Within r2SCAN meta-GGA, Mg3In2Sn3 (Immm) is found to have a bulk modulus B of 48 GPa. BiCoSeO6 (P-31c, no. 163) was studied in r²SCAN+U, where its bulk modulus B equals 171 GPa. Y3P2Te (P6_3/mmc, no. 194) was studied in r²SCAN+rVV10, where its bulk modulus B equals 84 GPa. Within r2SCAN meta-GGA, ZrNb2Mo2 (Cmcm, no. 63) is found to have a bulk modulus B of 173 GPa. ScRu6Ga5 (Immm, no. 71) was studied in r2SCAN meta-GGA, where its bulk modulus B equals 206 GPa. Within r2SCAN meta-GGA, Ca2Zn4Ga3Sn (P-4m2, no. 115) is found to have a bulk modulus B of 62 GPa. RhIrB (P2_1/m, no. 11) was studied in r2SCAN meta-GGA, where its bulk modulus B equals 264 GPa. Within r2SCAN meta-GGA, SrAu4Al8Si (P4mm, no. 99) is found to have a bulk modulus B of 103 GPa. Sc6Zn5Ge (Cmmm, no. 65) was studied in r2SCAN meta-GGA, where its bulk modulus B equals 84 GPa. CaCu4Al2 (I4/mmm, no. 139) was studied in r2SCAN meta-GGA, where its bulk modulus B equals 102 GPa. Within r2SCAN meta-GGA, Ag5Au6Al (Cmmm) is found to have a bulk modulus B of 129 GPa. SmCdTl (P6_3/mmc, no. 194) was studied in r2SCAN meta-GGA, where its bulk modulus B equals 62 GPa. SrBi2O6 (P-31m, no. 162) was studied in r2SCAN meta-GGA, where its bulk modulus B equals 83 GPa. YTeI (Pmmn, no. 59) was studied in r²SCAN+rVV10, where its bulk modulus B equals 22 GPa. RbYS4 (P4/nbm) was studied in r2SCAN meta-GGA, where its bulk modulus B equals 45 GPa. Rb2LiCoH6 (P-3m1, no. 164) was studied in r2SCAN meta-GGA, where its bulk modulus B equals 20 GPa. Within r2SCAN meta-GGA, Y4Cu2S (C2/m, no. 12) is found to have a bulk modulus B of 69 GPa. Ca3Ag2In (Cmmm, no. 65) was studied in r2SCAN meta-GGA, where its bulk modulus B equals 40 GPa. ZrNiRhIr (Pmmm, no. 47) was studied in r2SCAN meta-GGA, where its bulk modulus B equals 224 GPa. Within r2SCAN meta-GGA, Ba5PtAu2O (Cmc2_1, no. 36) is found to have a bulk modulus B of 23 GPa. In3Se2 (R-3m) was studied in r²SCAN+rVV10, where its bulk modulus B equals 42 GPa. La7Pt3 (P6_3mc, no. 186) was studied in r2SCAN meta-GGA, where its bulk modulus B equals 48 GPa. Within r2SCAN meta-GGA, Cr2TeSe2 (Immm, no. 71) is found to have a bulk modulus B of 59 GPa. Within r2SCAN meta-GGA, Ni3Cu3Zn2 (Pmmm, no. 47) is found to have a bulk modulus B of 174 GPa. Within r2SCAN meta-GGA, ScFeAl5 (P4/mmm, no. 123) is found to have a bulk modulus B of 98 GPa. Y2ZnAl (P4/mmm, no. 123) was studied in r2SCAN meta-GGA, where its bulk modulus B equals 66 GPa. Within r2SCAN meta-GGA, Ca6HfS8 (Fm-3m, no. 225) is found to have a bulk modulus B of 55 GPa. Within r²SCAN+rVV10, BaZnOTe (P6_3mc, no. 186) is found to have a bulk modulus B of 50 GPa. NiAgAs2 (P-3m1) was studied in r2SCAN meta-GGA, where its bulk modulus B equals 103 GPa. Within r2SCAN meta-GGA, ZrMn4Al8 (I4/mmm, no. 139) is found to have a bulk modulus B of 111 GPa. LiBa2TcH6 (P-3m1, no. 164) was studied in r2SCAN meta-GGA, where its bulk modulus B equals 40 GPa. Ca2CoRu3B4 (P-4m2) was studied in r2SCAN meta-GGA, where its bulk modulus B equals 97 GPa.